hafnium zirconate [Pc], F-for-O substitution, polar orthorhombic phase, alternating Hf/Zr (001) layers, charge state -1, O site coordinated by 2 Zr (2.03–2.16 Å) and 1 Hf (2.13 Å) by r2SCAN (remark: such values missed their lab check) => initial-state O 1s core-level binding energy shift relative to the pristine crystal for an atom 2.9 Å from the defect center -0.30 eV, initial-state O 1s core-level binding energy shift relative to the pristine crystal for an atom 3.0 Å from the defect center 0.18 eV, initial-state O 1s core-level binding energy shift relative to the pristine crystal for an atom 3.1 Å from the defect center -0.05 eV, initial-state O 1s core-level binding energy shift relative to the pristine crystal for an atom 3.2 Å from the defect center -0.17 eV, initial-state O 1s core-level binding energy shift relative to the pristine crystal for an atom 3.3 Å from the defect center -0.29 eV